| Compound | Symmetry | Case | Method | Remark | net magnetic moment μ [μB/atom] | experiment |
|---|---|---|---|---|---|---|
| Fe6InGe | P4/mmm | - | r2SCAN+rVV10 | - | 1.9 | - |
| tetragonal MnCo₂PtNi₄ intermetallic | P4/mmm | - | GGA-PBEsol | - | 1.1 | - |
| tetragonal CuMoFe₂Pt₄ intermetallic | P4/mmm | +1.5% biaxial strain in (001), no Poisson relaxation | r²SCAN | - | 0.9 | - |
| rhombohedral Fe₂RhMn₃Ni₂ intermetallic | R3m | - | GGA-PBEsol | doubtful | 0.4 | - |
| IrNi3Cu3 | I4mm | - | r²SCAN | - | 0.3 | - |
| Ti2VS2Se4 | P3m1 | on the lattice of Nb2VS2Se4 | mBEEF | - | 0.1 | - |
| orthorhombic CoPt₆Ni₅ intermetallic | Immm | - | GGA-PBEsol | - | 0.6 | - |
| monoclinic nickel bismuth fluoride NiBiF₅ | C2/c | parallel spin configuration | GGA-PBEsol | - | 0.3 | - |
| C38-type MnAlGe | - | uniaxially strained by -1% along [100] | TASK | - | 1.0 | unstrained MnAlGe (Cu2Sb type, P4/nmm): saturation moment per atom 0.567 μB (spontaneous moment) |
| tetragonal Fe₂NiPt intermetallic | P4/mmm | - | SCAN+rVV10 | - | 1.8 | - |
| SrMnHgGa2 | P4/mmm | - | r²SCAN | - | 0.3 | - |
| trigonal lead manganese tungsten oxide PbMnWO₆ | P312 | parallel spin configuration | AM05 | - | 0.3 | - |
| rutile VO₂ | - | [110], [001] shear strain component = +1.2% | r²SCAN | - | 0.3 | - |
| LaRh2O6 | P-31m | -2.4% biaxial strain in the (10-10) plane | GGA-PBEsol | - | 0.3 | - |
| trigonal CrCdO₆I | P312 | - | HSE | - | 0.3 | - |
| rhombohedral copper chromium chloride Cu₂CrCl₆ | R3 | - | r2SCAN+rVV10 | - | 0.4 | - |
| monoclinic Fe₉CoPt₂ intermetallic | C2/m | (001) in-plane biaxial strain of +4.5% | WC | - | 2.3 | - |
| VSn3S4Te4 | P3m1 | - | rMS-RPBEl | - | 0.1 | - |
| tetragonal barium manganese arsenide BaMn₂As₂ | I4/mmm | - | DFT-LDA | - | 0.0 | - |
| rhombohedral Co₃Al₂ intermetallic | R-3m | uniaxially strained by +1.6% along [0001], zero transverse strain | GGA-PBEsol | - | 0.5 | - |
| MgAg2MnO4 | P2/m | - | r²SCAN | - | 0.4 | - |
| Pt2PdNi3 | P3m1 | - | HSE | - | 0.7 | - |
| NaRuO3 | R-3c | - | TPSS | not the ground state | 0.3 | - |
| cubic TaCo₄Au intermetallic | F-43m | ferromagnetic (001) sheets with alternating magnetization | HSEsol | doubtful | 0.0 | - |